Compound & System & Theory & Remark & Total-energy change for uptake of that oxygen atom by the electrode [eV] \\
\hline
a shorted capacitor of polar (Pca21) Hf0.5Zr0.5O2 (001) between Pd(110) electrodes & 8 cation planes thick, ordered alloy, fcc Pd strained to fit the film, abrupt single-domain model, polarization counted from cubic fluorite, polarized from bottom to top, with one O moved from the film's outermost layer into the electrode at the top interface, one per 79 Å², neutral cell & r2SCAN+rVV10 & this method missed its lab check; an electrode reconstructed; the defect may be spread over several sites & 3.51 \\